With r2SCAN+U+rVV10, we obtain for CsCoCrCl6 (No. 5) an electron effective mass along a of 13 m_e, an effective electron mass in the c direction of 24 m_e and an electron effective mass along b of 27 m_e. With r²SCAN, we obtain for Ca2PdSi (P21/m) a DOS at E_F of 0.28 per eV per atom. Calculations on La2CuAl (P21/m) with r²SCAN yield a ħω_p of 2.60 eV, a √⟨v_F²⟩ of 3.67 ×10⁵ m/s, a ρ·λ of 27.9 ×10⁻¹⁶ Ω m², a smallest principal plasma frequency of 2.21 eV, a maximum plasma energy ħω_p of 2.83 eV and a resistivity scaling figure of merit ρλ for the best axis of 23.3 ×10⁻¹⁶ Ω m². Calculations on C4H12Br4PtS2 (No. 14) with r2SCAN+rVV10 yield a Br 4p PDOS per atom integrated over occupied states of 5.4 and a mean energy of the filled bromine 4p states measured from the valence band edge of -1.16 eV. Calculations on weberite Na2MgScF7 with HSE yield a calculated band-gap energy of 8.67 eV. With r2SCAN+U, we obtain for LaBi3Mn4O12 (Pm) an average QTAIM atomic volume of La of 17.3 Å^3, an average QTAIM atomic volume of Bi of 16.7 Å^3, an average QTAIM atomic volume of Mn of 7.8 Å^3 and an average QTAIM atomic volume of O of 12.2 Å^3. With r2SCAN+rVV10, we obtain for RbTl2InCl4 (No. 10) a formation energy from the elements of -1.38 eV atom⁻¹. Calculations on SrCuSbS3 (No. 11) with r2SCAN shifted to the HSE06 gap yield a calculated excess of the optical onset over the energy gap of 0.57 eV, a direct-transition absorption onset at α = 10 × 10⁴ cm⁻¹ of 2.92 eV, a coefficient of direct absorption for 589 nm light of 0.52 per μm and a photovoltaic efficiency limit of a 0.5 μm film from direct optical transitions of 14.5 %. With r²SCAN, we obtain for Li2Cu2ZrS4 (No. 12) a formation energy from the elements of -1.21 eV atom⁻¹. With r²SCAN, we obtain for RuRh8 (I4/mmm) an unscreened Drude plasma frequency ħω_p of 6.69 eV, a lowest plasmon energy of 9.34 eV, a −Re(ε)/Im(ε) at a wavelength of 633 nm of 1.1, a solar absorptance α_s (opaque) of 16 %, a luminous transmittance of a 10 nm thick film of 9 % and a spectral width of the hyperbolic regime of 0.00 eV. Calculations on AcSbF8 (No. 11) with r²SCAN yield a m*_DOS (electrons) of 0.94 m_e, an effective DOS N_c (T = 300 K) of 2.3e+19 cm⁻³, a CB1–CB2 separation of 0.64 eV, a hole mass of 28 m_e, a m_dh* of 33 m_e and an effective density of states in the valence band at 300 K of 4.7e+21 cm⁻³. With r2SCAN+rVV10, we obtain for Ba2In2Bi5 (P4/mmm) a N(E_F) with SOC of 0.64 per eV per atom. Calculations on Nb3Co4B7 (Cmcm) with r²SCAN yield a shear modulus of elasticity of 188 GPa, a Young's modulus of 467 GPa, a negative ratio of transverse to axial strain of 0.24, a ρ of 7.62 g/cm^3, a hydrostatic bulk modulus of 297 GPa and a universal anisotropy factor A_U of 0.17. Calculations on MnIr3Al2 (No. 123) with r²SCAN yield an unscreened Drude plasma frequency ħω_p of 4.43 eV, a minimum principal-axis bare plasma energy ħω_p,min of 1.83 eV, a lowest plasmon energy of 20.66 eV, a solar absorptance α_s (opaque) of 46 %, a luminous transmittance of a 10 nm thick film of 25 % and a spectral width of the hyperbolic regime of 0.37 eV. With r2SCAN+rVV10, we obtain for Rb2NaAsCl6 (I4/m) an average Bader charge of Rb of 0.88 e, an average Bader charge of Na of 0.88 e, an average Bader charge of As of 1.39 e and an average Bader charge of Cl of -0.67 e. Calculations on LaCrF6 (No. 225) with r2SCAN+U yield a net spin moment of 0.00 μ_B/atom.